Simulation summary

Q: What does DFT (r2SCAN) give for In at the (20-21)[1-210] symmetric tilt grain boundary in hcp Ru (one solute atom per 0.72 nm²) (remark: this method missed its lab check)?
A: The ΔE_seg for the most stable segregation site, bulk Ru substitutional reference (negative = attractive) is -1.14 eV.